Computed values

ordered Hf$_{0.25}$Zr$_{0.25}$Ti$_{0.5}$O$_2$ in Pm by DFT-PBE -> mean distance from Zr to its 7 nearest neighbours 2.171 Å, mean distance from Hf to its 7 nearest neighbours 2.162 Å
ordered Hf$_{0.25}$Zr$_{0.75}$O$_2$ in P1 by DFT-PBE -> mean distance from Zr to its 7 nearest neighbours 2.174 Å